First-principles data

- Cu occupying an Al site at the coincidence-site-lattice Σ5 (310)[001] symmetric tilt boundary in θ-CuAl<sub>2</sub>, Al site at 2.2 Å from the GB plane, 1 antisite/0.91 nm²: r²SCAN (remark: not checked against measurements) segregation energy from a substitutional site in bulk CuAl2 (negative if bound) -0.12 eV